DFT results

[rev-vdW-DF2//r2SCAN+rVV10] amorphous SiO2 with 4.1×10¹⁴ OH/cm², reaction OH* + PhSH → SPh* + H2O (PhSH = benzenethiol), surface cell area 1.45 nm² (remark: r2SCAN+rVV10 missed its lab check on barriers; one patch of a glass that a learned potential made; the slab has a lower form): ETS − EIS, with the adsorbed state as initial state (IS) = 1.80 eV, ΔE‡ relative to the separated reactants = 0.91 eV
[r2SCAN+rVV10] amorphous Al2O3 with 7.2×10¹⁴ OH/cm², reaction O-H* + HfCl4 → O-HfCl3* + HCl at a full inhibitor layer of (dimethylamino)trimethylsilane (bound by SiMe3(NMe2) + H* → SiC3H9* + C2H7N; 2.7 per nm²), surface cell area 1.11 nm² (remark: not checked against measurements; one patch of a glass that a learned potential made; the slab has a lower form): ΔE‡ relative to the separated reactants = -0.04 eV, ETS − EIS, with the adsorbed state as initial state (IS) = 0.73 eV, ΔE‡ shift of the TS level by the inhibitor (inhibited − uninhibited, best site on each) = 1.65 eV, reaction energy before product desorption, relative to the separated reactants = -0.22 eV, overall reaction energy, separated reactants to separated products = -0.18 eV
[HSE06 on r2SCAN+rVV10 geometries] Gd-substituted polar orthorhombic Hf0.5Zr0.5O2 with Gd on 6.25% of cation sites and 1.56% of the O sites vacant to compensate it, (001)-oriented film at 0% biaxial strain, single Hf15Zr15Gd2O63 special quasirandom structure, lowest unconstrained polarization-switching path found for 32 formula units (remark: not checked against measurements; the path passes a structure below both polar states): polarization switching barrier = 34.8 meV per formula unit
[transition-state theory on rev-vdW-DF2//r2SCAN+rVV10] H-terminated InN(0001) apart from the reaction site, reaction Al(CH3)3(g) + NH2* → NH(Al(CH3)2)* + CH4(g) (exchange with a surface group; the two bonds swap partners) at a surface In atom, fractional H surface coverage 0.75, In-H at a neighbouring site, slab supercell with 1.30 nm² surface area per side (remark: not checked against measurements; other bonds change too; the surface rearranged as it relaxed): log10(rate/s⁻¹) per free site from the gas at 1 Torr, 400 °C = 0.7, log10(rate/s⁻¹) per free site from the gas at 1 Torr, 550 °C = 0.6, log10(rate/s⁻¹) per free site from the gas at 1 Torr, 700 °C = 0.6